Computed values

ordered Ga0.25Al0.75As (space group Pmm2, #25)
functional: SevenNet-0 (machine-learned potential)
bulk modulus B0: 65 GPa